gas-phase dissociative ionization e⁻ + Se(NH2)(NHtBu) → Se(NHtBu) + NH2⁺ + 2 e⁻ by r²SCAN-D4//ωB97X-D3(BJ) (remark: not checked against measurements) -> Eth (thermochemical, 0 K) 13.11 eV
gas-phase ion-pair formation e⁻ + La(vinyl)3 → La(vinyl)2⁺ + C2H3⁻ + e⁻ by B2GP-PLYP-D3(BJ)//ωB97X-D3(BJ) (remark: not checked against measurements) -> Eth (thermochemical, 0 K) 7.56 eV
gas-phase dissociative electron ionization of YCl3(thf) with loss of Cl⁺, leaving neutral YCl2(thf) and 2 outgoing electrons, thf: tetrahydrofuran by ωB97M-V//ωB97X-D3(BJ) (remark: not checked against measurements) -> Eth (thermochemical, 0 K) 18.72 eV
gas-phase dissociative electron attachment e⁻ + NbCl5(SMe2) → NbCl4(SMe2)⁻ + Cl by ωB97M-V//ωB97X-D3(BJ) (remark: not checked against measurements; far from the other functionals) -> Eth (thermochemical, 0 K) 0.22 eV
gas-phase dissociative attachment Co(CO)2(NO)(OH2) + e⁻ → NO + Co(CO)2(OH2)⁻, with Co(CO)2(OH2)⁻ held together only loosely by CCSD(T)//ωB97X-D3(BJ) (remark: not checked against measurements; some of this molecule's thresholds have a large triples correction; a ground state's spin is unsure) -> Eth (thermochemical, 0 K) 1.38 eV
gas-phase dissociative ionization e⁻ + CrCp(NH2) → CrCp + NH2⁺ + 2 e⁻ by ωB97M-V//ωB97X-D3(BJ) (remark: not checked against measurements) -> Eth (thermochemical, 0 K) 14.80 eV
electron-impact appearance of BCl2⁺ from gaseous BCl2(hmds), with neutral hmds and 2 e⁻ as co-products, hmds: bis(trimethylsilyl)amido by PBE0-D3(BJ)//ωB97X-D3(BJ) (remark: not checked against measurements) -> Eth (thermochemical, 0 K) 12.91 eV
the gas-phase dissociative electron attachment e⁻ + CHF2CF2CHF2 → CHF2CF2CHF⁻ (as loosely held pieces) + F, parent molecule: 1,1,2,2,3,3-hexafluoropropane by CCSD(T)//ωB97X-D3(BJ) (remark: not checked against measurements) -> Eth (thermochemical, 0 K) 2.41 eV
the gas-phase ion-pair formation e⁻ + Si(NH2)(NMe2)2 → Si(NH2)(NMe2)⁺ + NMe2⁻ + e⁻ by CCSD(T)//ωB97X-D3(BJ) (remark: not checked against measurements) -> Eth (thermochemical, 0 K) 9.29 eV
the gas-phase dissociative ionization e⁻ + Mo(CO)5(py) → Mo(CO)4(py) + CO⁺ + 2 e⁻, py: pyridine by PBE0-D3(BJ)//ωB97X-D3(BJ) (remark: not checked against measurements) -> Eth (thermochemical, 0 K) 15.61 eV
gas-phase dissociative ionization e⁻ + Co(CO)2(NO)(SMe2) → Co(CO)2(NO) + Me2S⁺ + 2 e⁻ by PBE0-D3(BJ)//ωB97X-D3(BJ) (remark: not checked against measurements) -> Eth (thermochemical, 0 K) 9.60 eV
gas-phase dissociative electron attachment e⁻ + TaCl4(OMe) → TaCl3(OMe)⁻ + Cl by CCSD(T)//ωB97X-D3(BJ) (remark: not checked against measurements) -> Eth (thermochemical, 0 K) 2.21 eV
gas-phase ion-pair formation e⁻ + AsMe2(NEt2) → AsMe2⁻ + NEt2⁺ (rearranged) + e⁻ by CCSD(T)//ωB97X-D3(BJ) (remark: not checked against measurements) -> Eth (thermochemical, 0 K) 6.87 eV
gas-phase ion-pair formation e⁻ + SiPhCl3 → SiCl3⁻ + Ph⁺ + e⁻ by CCSD(T)//ωB97X-D3(BJ) (remark: not checked against measurements) -> Eth (thermochemical, 0 K) 9.77 eV
dissociative electron attachment to gas-phase NbF5(NH3) giving NbF4(NH3)⁻ (a weakly bound complex of fragments) + F by CCSD(T)//ωB97X-D3(BJ) (remark: not checked against measurements) -> Eth (thermochemical, 0 K) 4.59 eV
gas-phase dissociative electron attachment e⁻ + Hf(NMe2)3(O2CH) → Hf(NMe2)2(O2CH)⁻ + NMe2 by ωB97M-V//ωB97X-D3(BJ) (remark: not checked against measurements) -> Eth (thermochemical, 0 K) 3.84 eV
the gas-phase dissociative ionization e⁻ + La(SiMe3)Cl2 → La(SiMe3)Cl⁺ (rearranged) + Cl + 2 e⁻ by r²SCAN-D4//ωB97X-D3(BJ) (remark: not checked against measurements) -> Eth (thermochemical, 0 K) 10.56 eV
the gas-phase dissociative ionization e⁻ + TeMe(NEt2) → TeMe + NEt2⁺ (rearranged) + 2 e⁻ by CCSD(T)//ωB97X-D3(BJ) (remark: not checked against measurements) -> Eth (thermochemical, 0 K) 6.84 eV
gas-phase dissociative ionization e⁻ + Mn(OH)(Me-amd) → Mn(Me-amd) + OH⁺ + 2 e⁻, Me-amd: N,N'-dimethylacetamidinato by ωB97M-V//ωB97X-D3(BJ) (remark: not checked against measurements) -> Eth (thermochemical, 0 K) 17.47 eV
gas-phase dissociative ionization e⁻ + MgCp(iPr) → Mg(iPr) + Cp⁺ + 2 e⁻ by ωB97M-V//ωB97X-D3(BJ) (remark: not checked against measurements) -> Eth (thermochemical, 0 K) 11.91 eV
gas-phase dissociative electron attachment e⁻ + Ti(OMe)4(SMe2) → Ti(OMe)3(SMe2)⁻ (as loosely held pieces) + OCH3 by PBE0-D3(BJ)//ωB97X-D3(BJ) (remark: not checked against measurements) -> Eth (thermochemical, 0 K) 3.87 eV
the gas-phase dissociative ionization e⁻ + CuCp(NH3) → Cu(NH3) + Cp⁺ + 2 e⁻ by CCSD(T)//ωB97X-D3(BJ) (remark: not checked against measurements) -> Eth (thermochemical, 0 K) 12.04 eV
gas-phase dissociative electron attachment e⁻ + Co(C2Me2)(CO)2(NO) → Co(C2Me2)(CO)(NO)⁻ + CO, C2Me2: 2-butyne by ωB97M-V//ωB97X-D3(BJ) (remark: not checked against measurements; the double hybrid and the other functionals disagree; spin-contaminated) -> Eth (thermochemical, 0 K) -0.07 eV
gas-phase dissociative ionization e⁻ + In(iPr)2 → In(iPr) + iPr⁺ + 2 e⁻ by CCSD(T)//ωB97X-D3(BJ) (remark: not checked against measurements) -> Eth (thermochemical, 0 K) 8.19 eV
gas-phase dissociative electron attachment e⁻ + ZnMe(SiMe3) → Zn(SiMe3) + CH3⁻ by CCSD(T)//ωB97X-D3(BJ) (remark: not checked against measurements) -> Eth (thermochemical, 0 K) 2.99 eV
gas-phase ion-pair formation e⁻ + Ni(NMe2) → Ni⁻ + NMe2⁺ (rearranged) + e⁻ by PBE0-D3(BJ)//ωB97X-D3(BJ) (remark: not checked against measurements; the double hybrid and the other functionals disagree) -> Eth (thermochemical, 0 K) 6.96 eV
the gas-phase dissociative ionization e⁻ + Sc(SiMe3)Cl2 → ScCl2 + SiMe3⁺ + 2 e⁻ by CCSD(T)//ωB97X-D3(BJ) (remark: not checked against measurements) -> Eth (thermochemical, 0 K) 8.89 eV
the gas-phase dissociative ionization e⁻ + Y(NH2)(OEt)2 → Y(OEt)2 + NH2⁺ + 2 e⁻ by B2GP-PLYP-D3(BJ)//ωB97X-D3(BJ) (remark: not checked against measurements) -> Eth (thermochemical, 0 K) 15.05 eV
the gas-phase dissociative electron attachment e⁻ + AsH(NEt2)2 → As(NEt2)2⁻ + H by ωB97M-V//ωB97X-D3(BJ) (remark: not checked against measurements) -> Eth (thermochemical, 0 K) 1.93 eV
gas-phase dissociative electron attachment e⁻ + TaCl5(NCMe) → TaCl4(NCMe)⁻ (rearranged) + Cl, NCMe: acetonitrile by B2GP-PLYP-D3(BJ)//ωB97X-D3(BJ) (remark: not checked against measurements) -> Eth (thermochemical, 0 K) 0.92 eV
gas-phase dissociative electron attachment e⁻ + ZrH(vinyl)3 → Zr(vinyl)3⁻ (rearranged) + H by CCSD(T)//ωB97X-D3(BJ) (remark: not checked against measurements; a ground state's spin is unsure) -> Eth (thermochemical, 0 K) 2.45 eV
gas-phase dissociative ionization e⁻ + SnCl(NMe2)2 → SnCl(NMe2) + NMe2⁺ (rearranged) + 2 e⁻ by PBE0-D3(BJ)//ωB97X-D3(BJ) (remark: not checked against measurements) -> Eth (thermochemical, 0 K) 6.59 eV